DFT results

Q: What does HSE06 hybrid DFT give for tetragonal MgAl<sub>2</sub>SiN<sub>4</sub> [#121]?
A: The computed band gap is 4.49 eV.

Q: What does r2SCAN meta-GGA give for intermetallic TmPd₆Bi [P4/mmm, No. 123]?
A: The E<sub>form</sub> is -0.60 eV per atom.

Q: What does r2SCAN meta-GGA give for MnCo10B3 [Fm-3m]?
A: The G-modulus is 94 GPa and the E-modulus is 246 GPa.

Task: estimate the r²SCAN+rVV10 result for the perovskite barium zirconium sulfide (100) surface [#62].
Answer: ionization potential 6.18 eV

Task: estimate the HSE06 hybrid DFT result for monoclinic Ba<sub>8</sub>GeW<sub>16</sub>O<sub>51</sub>(TeO<sub>3</sub>)<sub>7</sub> [#8].
Answer: computed band gap 4.05 eV

Task: estimate the r2SCAN meta-GGA result for orthorhombic PrRhAl [#62].
Answer: atomic volume 20.6 A^3/atom

Task: estimate the r²SCAN+rVV10 result for the (311) surface of HfRhCu2 [F-43m] (remark: perhaps lowered by a distortion).
Answer: specific surface energy 2.17 J/m^2

Task: estimate the r2SCAN meta-GGA result for the tetragonal CaPd<sub>4</sub>Ge<sub>2</sub> (211) surface [#136].
Answer: specific surface energy 1.17 J/m^2